Simulation summary

crystal & system & method & remark & E_a,des of the gaseous product at 250 °C (Arrhenius) [eV] & log10 k in s⁻¹ for the product desorption step at 250 °C \\
\hline
amorphous SiO₂ surface with an OH density of 4.1 nm⁻² & reaction [C4H10O3P]* + Ru(chd)(CO)3 → [C4H10O3P]Ru(chd)(CO)2* + CO (Ru(chd)(CO)3 = tricarbonyl(1,3-cyclohexadiene)ruthenium) at a full inhibitor layer of butylphosphonic acid (bound by BuPO3H2 + OH* → PC4H10O3* + H2O; 3.4 per nm²), less one molecule per cell,, 1.45 nm² cell, gas at 10 Pa & transition-state theory on optB88-vdW//r2SCAN+rVV10 & not checked against measurements; one patch of a glass that a learned potential made; the slab has a lower form; with estimated vibrations & 0.25 & 11.1 \\
amorphous Al₂O₃ surface with an OH density of 7.2 nm⁻² & reaction C2H5O* + H2 → C2H6O + H* at a full inhibitor layer of iodoethane (bound by EtI + H* → C2H5* + HI; 4.5 per nm²), 1.11 nm² cell, gas at 10 Pa & transition-state theory on optB88-vdW//r2SCAN+rVV10 & r2SCAN+rVV10 missed its lab check on layers' densities and losses; one patch of a glass that a learned potential made; the slab has a lower form & 0.57 & 12.8 \\
a-Si₃N₄ surface bearing 4.3 NH₂ groups and 4.3 NH groups per nm² & reaction Ru(tmm)(CO)3 → Ru(tmm)(CO)2* + CO (Ru(tmm)(CO)3 = tricarbonyl(trimethylenemethane)ruthenium) at a full inhibitor layer of HCOOH (bound by HCOOH + NH2* → CHO2* + NH3; 4.3 per nm²), 1.16 nm² cell, gas at 10 Pa & transition-state theory on optB88-vdW//r2SCAN+rVV10 & not checked against measurements; its edge-sharing tetrahedra may be unusually reactive; one patch of a glass that a learned potential made; the slab has a lower form; with estimated vibrations & 0.29 & 11.4 \\
amorphous HfO2 with 6.7 OH per nm² & reaction O-H* + SiMe3(NHSiMe3) → O-SiMe3* + SiMe3(NH2) (SiMe3(NHSiMe3) = hexamethyldisilazane), 1.19 nm² cell, gas at 10 Pa & transition-state theory on ωB97M-V//r2SCAN+rVV10 & not checked against measurements; one patch of a glass that a learned potential made & 0.91 & 10.2 \\